First-principles data

RPBE predicts that orthorhombic NiGeSb in Pbca (remark: on (010)) has a potential of zero charge (RPBE) of -0.40 V and a Cdl (RPBE) of 15.3 μF/cm².
RPBE predicts that orthorhombic Pd3Sn2Sb in Pnma (remark: on (031)) has a potential of zero charge (RPBE) of -0.43 V and a Cdl (RPBE) of 17.2 μF/cm².
RPBE gives tetragonal Pd2Au3In3 in P4/mmm (remark: on (110)) a potential of zero charge (RPBE) of -0.28 V and a Cdl (RPBE) of 15.0 μF/cm².
RPBE gives rhombohedral ZnSnBiAs in R3m (face: (0 0 1)) (remark: on (0001)) a potential of zero charge (RPBE) of -0.57 V and a Cdl (RPBE) of 14.7 μF/cm².
RPBE gives trigonal Pd6S in P-31c (face: (0 0 1)) (remark: on (0001)) a potential of zero charge (RPBE) of 0.42 V and a Cdl (RPBE) of 14.0 μF/cm².